With r²SCAN with the RPA's correction, we obtain for CsCl-type LaAg in Pm-3m a mean formation energy of a set of vacancies (RPA-corrected) of 1.37 eV.